Compound, Space group, System, Theory, Remark, Result
WV2C3, "Amm2, no. 38", -, DFT-LDA, -, DOS near EF (about ±0.2 eV) 0.858 states/eV per atom; largest on-site spin moment 0.000 Bohr magnetons
CoPt8, "I4/mmm, no. 139", -, LDA (VWN), -, DOS near EF (about ±0.2 eV) 1.466 states/eV per atom; spin polarization around the Fermi energy -34.95 %; largest on-site spin moment 2.086 Bohr magnetons
BaRu2O6, "P-31m, no. 162", on the lattice of CaRu2O6, DFT (PBEsol), -, DOS near EF (about ±0.2 eV) 0.531 states/eV per atom
Ru2Al3, I4/mmm, -, DFT (PBEsol), -, "DOS near EF (about ±0.2 eV) 0.280 states/eV per atom; free-carrier plasma energy averaged over all directions 4.310 eV; bare in-plane plasma frequency ωp,ab 4.844 eV; free-carrier plasma energy in the c direction 2.969 eV; orientationally averaged ρλ figure of merit 16.75 10⁻¹⁶ Ω m²; resistivity–mean free path product in the basal plane 13.61 10⁻¹⁶ Ω m²"
MgZn2WAs4, "I-42m, no. 121", -, DFT (PBEsol), -, DOS near EF (about ±0.2 eV) 0.115 states/eV per atom
K2NaZnF6, "I4/m, no. 87", -, DFT (PBEsol), "doubtful: the average over energy may be far from the value at the Fermi level itself, and can even change the other way", DOS near EF (about ±0.2 eV) 0.862 states/eV per atom
W6SiAs, "Pm-3, no. 200", on the lattice of V6SiAs, HSEsol, -, DOS near EF (about ±0.2 eV) 0.292 states/eV per atom
In3AlBi4, "R3m, no. 160", -, r2SCAN meta-GGA, -, DOS near EF (about ±0.2 eV) 0.048 states/eV per atom
In4NSb3, "P3m1, no. 156", -, mBEEF, -, DOS near EF (about ±0.2 eV) 0.167 states/eV per atom
Zr5MoSi4, "P4/m, no. 83", -, vdW-DF3-opt1, -, DOS near EF (about ±0.2 eV) 0.477 states/eV per atom
LaZn3Al, I4mm, -, DFT-LDA, -, DOS near EF (about ±0.2 eV) 0.454 states/eV per atom
InLa2, "I4/mmm, no. 139", -, r2SCAN meta-GGA, -, "DOS near EF (about ±0.2 eV) 1.223 states/eV per atom; ⟨vF⟩ 3.463 10⁵ m/s; free-carrier plasma energy averaged over all directions 3.877 eV; bare in-plane plasma frequency ωp,ab 4.154 eV; free-carrier plasma energy in the c direction 3.252 eV; orientationally averaged ρλ figure of merit 12.71 10⁻¹⁶ Ω m²"
CaCuNiP2, I-4m2, -, HSE12s+SOC, -, DOS near EF (about ±0.2 eV) 0.190 states/eV per atom
Ti4ZrN4, "I4/m, no. 87", -, r2SCAN meta-GGA, -, DOS near EF (about ±0.2 eV) 0.469 states/eV per atom
Hf2Zr2CN3, "Pmmm, no. 47", -, DFT-LDA, -, DOS near EF (about ±0.2 eV) 0.299 states/eV per atom
NbRuIrCu, "Pmmm, no. 47", -, r2SCAN meta-GGA, -, DOS near EF (about ±0.2 eV) 0.893 states/eV per atom; ⟨vF⟩ 2.932 10⁵ m/s
Ti2Ni, "I4/mmm, no. 139", "+2.4% biaxial strain in the (001) plane, other dimensions held", r2SCAN+rVV10, -, DOS near EF (about ±0.2 eV) 0.722 states/eV per atom; ⟨vF⟩ 3.657 10⁵ m/s; elastic strain energy 17.28 meV/atom; average in-plane stress (tensile positive) 7.707 GPa
CaN2, "I4/mmm, no. 139", -, r2SCAN meta-GGA, -, DOS near EF (about ±0.2 eV) 0.437 states/eV per atom; ⟨vF⟩ 5.554 10⁵ m/s; shear modulus (VRH average) 45.16 GPa; VRH-averaged elastic modulus E 116.6 GPa; elastic stiffness coefficient c11 128.7 GPa; elastic stiffness coefficient c12 72.95 GPa
CoMn7, Fm-3m, on the lattice of CoNi7, r2SCAN meta-GGA, -, DOS near EF (about ±0.2 eV) 1.013 states/eV per atom; spin polarization around the Fermi energy 8.48 %; largest on-site spin moment 2.405 Bohr magnetons
Zr2AgAl, "I4/mmm, no. 139", on the lattice of Zr2ZnAl, DFT (PBEsol), -, "DOS near EF (about ±0.2 eV) 0.854 states/eV per atom; ⟨vF⟩ 4.245 10⁵ m/s; free-carrier plasma energy averaged over all directions 5.072 eV; bare in-plane plasma frequency ωp,ab 5.532 eV; free-carrier plasma energy in the c direction 3.995 eV; orientationally averaged ρλ figure of merit 9.535 10⁻¹⁶ Ω m²"
WC-type RuB, -, +1% biaxial strain in the (10-10) plane, SG4, -, DOS near EF (about ±0.2 eV) 0.268 states/eV per atom; ⟨vF⟩ 6.704 10⁵ m/s; elastic strain energy 4.277 meV/atom; average in-plane stress (tensile positive) 6.946 GPa
Nb2AlC, R3m, -, WC, -, DOS near EF (about ±0.2 eV) 0.390 states/eV per atom; ⟨vF⟩ 4.878 10⁵ m/s
FeNi2Te4, C2/m, +1% biaxial strain in the (001) plane, BLYP, -, DOS near EF (about ±0.2 eV) 0.853 states/eV per atom
ScTaP2, "R-3m, no. 166", -, r2SCAN+SOC, -, DOS near EF (about ±0.2 eV) 0.351 states/eV per atom; ⟨vF⟩ 5.406 10⁵ m/s